Simulation summary

formula, space group, functional, remark, result
C6H6N4O2, P-1, DFT-HSE06, -, computed band gap 3.87 eV
SrLaS₂F, "P4/nmm, No. 129", DFT-HSE06, -, computed band gap 1.13 eV
Zr₃VS₈, "R3̄m, No. 166", r2SCAN+rVV10, -, B0 37 GPa
NaHoGeO4, Pnma, DFT-HSE06, 4f levels left out, computed band gap 5.51 eV
LaRhP, "I4₁md, No. 109", DFT-r2SCAN, -, shear elastic modulus 39.6 GPa; tensile modulus 107 GPa; Poisson coefficient 0.36; mass per unit volume 7.35 g/cm^3; bulk modulus −V(∂P/∂V) 123 GPa; universal elastic anisotropy index 0.05
RbNdCr2O8, P-3m1, r2SCAN shifted to the HSE06 gap, 4f levels left out, direct absorption onset at α = 1 μm⁻¹ 4.16 eV; computed E_onset − Eg 0.08 eV; direct absorption onset at α = 10 μm⁻¹ 4.22 eV; direct optical absorption coefficient α at λ = 589 nm 0.00 per μm; ideal solar cell efficiency for a 0.5 μm thick absorber with direct absorption only 0.0 %
AmCl₃, "P6₃/m, No. 176", DFT-r2SCAN, -, on-site magnetic moment m_Am 5.84 μB
La₂Ir₂Cu, "C2/c, No. 15", DFT-r2SCAN, -, ρ × λ (worst axis) 26.9 ×10⁻¹⁶ Ω m²
Ru₂InSn, "Fm3̄m, No. 225", DFT-r2SCAN, -, optical reflectivity R at 450 nm 38 %; optical reflectivity R at 550 nm 51 %; optical reflectivity R at 633 nm 48 %; optical reflectivity R at 650 nm 47 %
CsCoCrF₆, "C2/m, No. 12", r2SCAN+U, -, me* (DOS) 4.6 m_0; Nc at 300 K 2.5e+20 cm⁻³; CB1–CB2 separation within the CBM spin channel 0.66 eV; energy offset to the CBM of the other spin channel 1.24 eV; mh 32 m_0; hole DOS effective mass 11 m_0
Ca₄BiSbN, "I4mm, No. 107", r2SCAN+rVV10, -, ρ × λ (worst axis) 46.8 ×10⁻¹⁶ Ω m²
FeAuTe₄, "C2/m, No. 12", r2SCAN+rVV10, -, net magnetization 0.44 μB per atom
ScI₂, "P6₃mc, No. 186", r2SCAN+rVV10, -, Sc 3d orbital occupancy per atom 1.9; Sc 3d-band center vs. EF (occupied states) -2.82 eV; I 5p orbital occupancy per atom 5.3; I 5p-band center vs. EF (occupied states) -4.92 eV
Nb₂Ni₂GeSi, "Pmc2₁, No. 26", DFT-r2SCAN, -, C44 76.0 GPa; C55 94.1 GPa; C66 127 GPa
Ti₃VSe₈, "R3̄m, No. 166", r2SCAN+rVV10, -, dNN(V–Se) 2.52 Å; dNN(Ti–Se) 2.54 Å
Cs2CdMnCl6, Fm-3m, DFT-HSE06, -, largest magnitude of the magnetisation integrated over one Mn-centred atomic sphere 4.49 μB